transition-state theory on rev-vdW-DF2//r²SCAN+rVV10 predicts that the reaction GaCH3* → Ga* + CH3* (decomposition of an adsorbed fragment; the group's CH3 moves to a surface Ge atom that is two bonds from its site) bridging the two atoms of one dimer (Si and Si) on otherwise clean 2×1 surface of fully strained Si0.5Ge0.5(001) on Si, in-plane strain −2.0% (cell cross-section 2.36 nm² parallel to the surface) (remark: r2SCAN+rVV10 missed its lab check on barriers; one random arrangement of the alloy; the surface rearranged as it relaxed) has a log10 of the rate coefficient in s⁻¹ for crossing the barrier from the path's starting point at 400 °C of 6.0, a log10 of the rate coefficient in s⁻¹ for crossing the barrier from the path's starting point at 600 °C of 7.5, a log10 of the rate coefficient in s⁻¹ for crossing the barrier from the path's starting point at 800 °C of 8.4 and a log10 of the rate coefficient in s⁻¹ for crossing the barrier from the path's starting point at 1000 °C of 9.1.